Calculated properties

Crystal; Symmetry; Method; Hole-band spin splitting [meV]; Spin-splitting parameter α of the valence band [eV Å]; Spin splitting of the conduction band [meV]; Spin-splitting coefficient α for conduction electrons [eV Å]
Ce(SO4)2·4H2O; Fddd; r²SCAN + spin-orbit coupling; 0.00; 0.00; 0.00; 0.00